DFT results

Crystal	Space group	Case	Method	Remark	Result
K2Ti(BO3)2	P-3m1	-	r2SCAN+rVV10	-	formation energy per atom -2.71 eV per atom
CsAlSbCl7	#9	-	GGA-PBE	-	net magnetic moment μ 0.00 Bohr magnetons per atom
GdAgAu	I4mm	-	r²SCAN	-	largest site-resolved magnetic moment 7.11 μ_B; magnetization 0.00 T; modulus of the electron spin polarization P(E_F) 0.0 %; energy advantage of parallel spin alignment over the best alternative arrangement -13 meV per magnetic atom
lithium pertechnetate (LiTcO4)	#227	-	a learned potential, quasi-harmonic to first order, on a structure that the potential relaxed and DFT didn't	-	MLIP-predicted c-axis CTE at 300 K 17.3 10⁻⁶/K
Ba2AuN	#166	-	r²SCAN	-	ρ_calc 7.14 g/cc; cohesive energy E_c 3.75 eV per atom
Ca6Cu5Si7	P-62m	-	r²SCAN	-	ρ_calc 3.46 g/cc; formation energy ΔE_cp relative to the most competing phases -2 meV per atom; cohesive energy E_c 4.07 eV per atom; total density of states (TDOS) at E_F 0.26 per eV per atom
Os3Si4As3	#229	-	HSE	-	calculated E_gap 1.00 eV
LiSr2H4	#139	-	r²SCAN	-	ρ_calc 3.15 g/cc; formation energy ΔE_cp relative to the most competing phases 101 meV per atom; total density of states (TDOS) at E_F 0.34 per eV per atom
Ta3Rh2Si3	Cmcm	-	GGA-PBE	-	calculated E_gap 0.00 eV
Cs2MoF6	P-3m1	-	r2SCAN+U	-	calculated E_gap 1.91 eV
B2CSe	I-42d	-	r²SCAN	-	formation energy per atom 0.05 eV per atom
calcite-type aluminum orthoborate	#167	-	GGA-PBE	-	ρ_calc 3.49 g/cc; cohesive energy E_c 6.49 eV per atom
Te2Br6	#12	-	rev-vdW-DF2	-	formation energy per atom -0.27 eV per atom
YGe2	#141	-	r²SCAN	-	formation energy per atom -0.57 eV per atom
K4TiMn2Sb4	I-42m	-	r2SCAN+rVV10	-	formation energy per atom -0.53 eV per atom
LiErRh2	#225	compare: mixture	DFT-LDA	4f levels left out	volume V calculated within the local density approximation (LDA) 14.83 A^3/atom; LDA formation energy -0.541 eV per atom
CsCaSb	#129	-	r2SCAN+rVV10	-	formation energy per atom -1.03 eV per atom
Sr3Lu4O9	#12	-	a fit to the RPA's screening (on r2SCAN's bands)	-	inverse screening length μ 1.44 Å⁻¹
Ga5Al7O18	#1	-	G₀W₀@r2SCAN	-	calculated smallest vertical QP gap minus fundamental QP gap (G₀W₀ without e–h interaction) 0.17 eV
PbFCl-type calcium fluorobromide	#129	start: r²SCAN	G₀W₀@r2SCAN	-	smallest direct quasiparticle gap from G0W0 on top of r2SCAN 8.15 eV; E_g,dir − E_g (G0W0 on r2SCAN) 0.02 eV
lithium barium fluoride (LiBaF3)	#221	-	r²SCAN	-	formation energy per atom -3.81 eV per atom
CaB2C6	#38	-	r²SCAN	-	net magnetic moment μ 0.00 Bohr magnetons per atom
palladium tetrafluoride (PdF4)	#64	no spin	r²SCAN	-	ρ_calc 4.97 g/cc; cohesive energy E_c 2.80 eV per atom; total density of states (TDOS) at E_F 0.47 per eV per atom
Rb2PdSe2	#71	-	HSE	-	calculated minimum direct energy gap 2.42 eV